Calculated properties

1. MoWSSe3 [Cm], two-dimensional crystal, 1 layer: PBE+D3(BJ) (remark: doubtful) ionization potential 5.1 eV
2. SnSi2 [C2/m], (100) surface, 12.3 Å film, hydrogen-capped: SCAN ionization potential 4.6 eV
3. SnPbSTe [R3m], (11-20) surface, 4.4 Å film: PBE ionization potential 4.7 eV
4. Ga2TeS, sheet: MS2 (remark: doubtful) ionization potential 5.3 eV